Simulation summary

crystal & symmetry & case & theory & remark & defect formation enthalpy ΔHf [eV] \\
\hline
Sn₁₂SrNa₁₀ & I4̄3m, cubic & neutral point defect Hᵢ, 46-site supercell, all Δμ = 0 relative to the elemental phases & HSE06 & doubtful: it includes the strain energy of another functional's geometry & 0.95 \\
vanadium(IV) selenide & - & neutral point defect v_V in a sheet, 36-atom host supercell, V-rich regime & optPBE-vdW & doubtful: it includes the strain energy of another functional's geometry & 4.44 \\
Pb₄S₂SeTe & P1̄, triclinic & neutral point defect V_Pb (next to 3 S and 3 Se), 32-site supercell, all Δμ = 0 relative to the elemental phases & rev-vdW-DF2 & doubtful: it includes the strain energy of another functional's geometry & 2.45 \\
Sc2Co2Si & C2/m & neutral Sc vacancy, 35-atom cell, from the pure elements & MACE-MPA-0 (machine-learned potential) & - & 3.13 \\
GaPdNb₆ & Pm3̄, cubic & neutral point defect Nb_Ga, 32-site supercell, all Δμ = 0 relative to the elemental phases & r²SCAN & - & 0.52 \\
ScInAlN3 & P2/m & neutral N vacancy (next to 1 Al, 3 In and 2 Sc), 48-atom cell, from the pure elements & MACE-MPA-0 (machine-learned potential) & - & 1.48 \\
PtCo₂Te₄ & Fd3̄m, cubic & neutral point defect V_Pt, 28-site supercell, all Δμ = 0 relative to the elemental phases & PET-OMat-S (machine-learned potential) & - & 0.49 \\
B₅N₄P & Imm2, orthorhombic & neutral point defect V_B (next to 2 N and 2 P), 70-site supercell, all Δμ = 0 relative to the elemental phases & r²SCAN & - & -0.74 \\
TiHfGe₂O₈ & Imm2, orthorhombic & neutral point defect V_O (site 2 of 4), 24-site supercell, all Δμ = 0 relative to the elemental phases & PBEsol & - & 4.21 \\
Sn₂Ta & I4/mcm, tetragonal & neutral point defect Ta_Sn, 24-atom host supercell, Sn-rich regime & r²SCAN & - & 0.90 \\
PdLi₂Sb & F4̄3m, cubic & neutral point defect V_Li (next to 4 Li and 4 Pd), 32-site supercell, all Δμ = 0 relative to the elemental phases & HSE06 & doubtful: it includes the strain energy of another functional's geometry & 1.64 \\
Mg₄KSb₃ & P4/mmm, tetragonal & neutral point defect V_K, 32-site supercell, all Δμ = 0 relative to the elemental phases & PBEsol & - & 2.44 \\
RhBa₆Sb₂ & P31m, trigonal & neutral point defect Rh_Sb, 27-site supercell, all Δμ = 0 relative to the elemental phases & HSE06 & doubtful: it includes the strain energy of another functional's geometry & 2.45 \\
ordered Cd₀.₇₅Zn₀.₂₅S & Cc, monoclinic & neutral point defect V_Cd (site 3 of 3), 32-site supercell, all Δμ = 0 relative to the elemental phases & r²SCAN & - & 4.41 \\
Ti3MoC4 & R-3m & neutral Ti-on-Mo antisite, 32-atom cell, from the pure elements & HSE06 & doubtful: it includes the strain energy of another functional's geometry & -2.21 \\
CuAgPt₂Sc₄ & R3̄m, rhombohedral & neutral point defect Sc_Pt, 32-site supercell, all Δμ = 0 relative to the elemental phases & BEEF-vdW & doubtful: it includes the strain energy of another functional's geometry & 3.60 \\
PtHfSr₂O₆ & C2/m, monoclinic & neutral point defect Pt_Sr, 30-site supercell, all Δμ = 0 relative to the elemental phases & PBEsol & - & 7.98 \\
ordered Ba₀.₅Ca₀.₅N₂ & C2, monoclinic & neutral point defect Caᵢ, 24-site supercell, all Δμ = 0 relative to the elemental phases & LDA & doubtful: it includes the strain energy of another functional's geometry & 1.02 \\
SnHfTe₄ & Cmc2₁, orthorhombic & neutral point defect V_Hf, 36-site supercell, all Δμ = 0 relative to the elemental phases & PET-MAD-S 1.6 (machine-learned potential) & doubtful: it includes the strain energy of another functional's geometry & 4.21 \\
AuSr₂ & I4/mcm, tetragonal & neutral point defect Nᵢ, 24-atom host supercell, Au-rich regime & r²SCAN+D4 & - & -1.50 \\
MnCs₂F₂Cl₄ & I4/mmm, tetragonal & neutral point defect V_F, 36-site supercell, all Δμ = 0 relative to the elemental phases & PBEsol & - & 2.97 \\
Sn₂Pd₉Hf & P4/mmm, tetragonal & neutral point defect Hf_Pd (site 1 of 4), 24-site supercell, all Δμ = 0 relative to the elemental phases & MS1 & doubtful: it includes the strain energy of another functional's geometry & 1.61 \\
CuAgScY & P4mm, tetragonal & neutral point defect V_Sc, 32-site supercell, all Δμ = 0 relative to the elemental phases & r²SCAN & - & 1.38 \\
Sc₆Sb₅Se & C2/m, monoclinic & neutral point defect Oᵢ, 36-site supercell, all Δμ = 0 relative to the elemental phases & MS0 & doubtful: it includes the strain energy of another functional's geometry & -2.72 \\
NiCoMo₂ & I4/mmm, tetragonal & neutral point defect V_Mo, 32-site supercell, all Δμ = 0 relative to the elemental phases & MACE-MPA-0 (machine-learned potential) & - & 1.71 \\
Al5Sb3Te3 & Pmm2 & neutral Sb vacancy (site 2 of 2), 44-atom cell, from the pure elements & PBEsol+D3(BJ) & doubtful: it includes the strain energy of another functional's geometry & 3.71 \\
Pt₂RhY & P4/mmm, tetragonal & neutral point defect Y_Pt, 32-site supercell, all Δμ = 0 relative to the elemental phases & r²SCAN & - & 0.05 \\
ordered AlP₀.₄Sb₀.₆ & Imm2, orthorhombic & neutral point defect Hᵢ, 30-site supercell, all Δμ = 0 relative to the elemental phases & HSE06 & doubtful: it includes the strain energy of another functional's geometry & 1.60 \\
MgNiSi & P4/nmm & neutral Si-on-Mg antisite, 48-atom cell, from the pure elements & LDA & doubtful: it includes the strain energy of another functional's geometry & 0.86 \\
MgY2S4 & Cmc21 & neutral F interstitial, 42-atom cell, from the pure elements & HSE06 & doubtful: it includes the strain energy of another functional's geometry & -1.35 \\
LaBa₅O₆ & C2/m, monoclinic & neutral point defect V_O (site 2 of 2), 36-site supercell, all Δμ = 0 relative to the elemental phases & PBEsol & - & 6.25 \\
Ru₂BiLaO₆ & Imm2, orthorhombic & neutral point defect V_Ru, 30-site supercell, all Δμ = 0 relative to the elemental phases & PBEsol & doubtful & -1.31 \\